DFT results

Formula, Space group, System, Functional, Theoretical min. direct gap [eV]
trigonal Fr6Te2SeS, "P3, trigonal", -, DD-PBE0, 3.079
monoclinic NaLiSrBr4, "Cm, monoclinic", at 4 GPa, r2SCAN, 4.947